| Crystal | Space group | System | Theory | Result |
|---|---|---|---|---|
| monoclinic CuNb2O6 | P21/c | (010) surface, ending in half a plane of Cu over O, O, Nb, O, O, Nb, O, O, Cu and O | r²SCAN | outer atoms move out from slab middle (Cu) -0.74 Å |
| Ba3Bi2(PO4)4(110) | No. 15 | top layer O (out of 3 O), then 2 O (out of 3 O) and Ba | r²SCAN | outer atoms move out from slab middle (O) -0.13 Å |
| Sc2Rh2Ga3(31-1) | No. 12 | top layer Rh, then Sc | r²SCAN | outer atoms move out from slab middle (Rh) -0.28 Å |
| CaGeO3 perovskite | Pnma | (120) surface, ending in O over O and Ca2Ge2O2 | r²SCAN | outer atoms move out from slab middle (O) 0.42 Å |
| ZnAl2GeN4(101) | No. 121 | top layer a half-occupied layer of Zn, then N | r²SCAN | outer atoms move out from slab middle (Zn) -0.32 Å |
| Ge2SbTe4(100) | No. 12 | top layer a half-occupied layer of Sb, then 2 Te | r2SCAN+rVV10 | outer atoms move out from slab middle (Sb) -0.35 Å |
| scheelite-type potassium perrhenate(001) | - | top layer 2 O, then KRe | r²SCAN | outer atoms move out from slab middle (O) -0.06 Å |
| gahnite (zinc aluminate) | - | (100) slab, top layer a half-occupied layer of Zn, then 2 O | r²SCAN | outer atoms move out from slab middle (Zn) -0.53 Å |
| UCo | I213 | (100) surface, ending in Co over U | r²SCAN | outer atoms move out from slab middle (Co) -0.25 Å |
| YScGeO5(100) | No. 15 | top layer O, then O and YScGeO | r²SCAN | outer atoms move out from slab middle (O) -0.04 Å |
| Ca3HfZr2N6 | C2/m | (11-2) surface, ending in 3 N over Ca3HfZr2 | r²SCAN | outer atoms move out from slab middle (N) -0.10 Å |
| Ba8RhPtAu2 | P2/m | (10-1) surface, ending in 2 Ba over 2 Ba and RhPtAu2 | r²SCAN | outer atoms move out from slab middle (Ba) -0.11 Å |